Computed values

Compound & Space group & Case & Functional & Remark & E$_{form}$ [eV] \\
\hline
BiTi$_{7}$ & I4/mmm, No. 139 & neutral titanium vacancy (next to 2 Bi and 10 Ti), Bi-rich limit, 32-atom supercell & PET-OMAD-S (machine-learned potential) & - & 1.39 \\
Ga$_{2}$In$_{3}$Y$_{3}$N$_{8}$ & Pm, No. 6 & neutral yttrium-on-indium antisite (site 1 of 3), 32-atom host supercell, chemical potentials taken from the elemental phases & HSE06 & doubtful: it includes the strain energy of another functional's geometry & -3.23 \\
AuMgSe$_{2}$O$_{6}$ & P$\bar{1}$, No. 2 & neutral oxygen interstitial, 30-atom host supercell, chemical potentials taken from the elemental phases & PBEsol & doubtful: it relaxed to a cell whose proportions differ from the given one's by over 8% & -0.36 \\
Si$_{2}$CGe & Cm, No. 8 & neutral germanium-on-silicon antisite (site 8 of 8), 48-atom host supercell, chemical potentials taken from the elemental phases & r2SCAN+SOC & doubtful: it includes the strain energy of another functional's geometry & 0.35 \\
ordered ZrGe$_{1.5}$Si$_{0.5}$N$_{4}$ & Imm2, No. 44 & neutral nitrogen vacancy (next to 3 Ge), 28-atom host supercell, chemical potentials taken from the elemental phases & SCAN & doubtful: it includes the strain energy of another functional's geometry & 1.48 \\
Pt4Cu3Al3 & P1 & neutral Pt vacancy (next to 3 Al, 5 Cu and 3 Pt), 30-atom cell, from the pure elements & LDA & doubtful: it includes the strain energy of another functional's geometry & 2.25 \\
ordered Mn$_{2}$FeGe$_{0.5}$Si$_{0.5}$ & P$\bar{4}$m2, No. 115 & neutral germanium-on-manganese antisite (site 1 of 3), 32-atom host supercell, chemical potentials taken from the elemental phases & r2SCAN & doubtful: the cell may not be fully relaxed & 0.22 \\
SnPd$_{5}$Y & P4/mmm, No. 123 & neutral palladium-on-tin antisite, 28-atom host supercell, chemical potentials taken from the elemental phases & PBEsol & - & 3.18 \\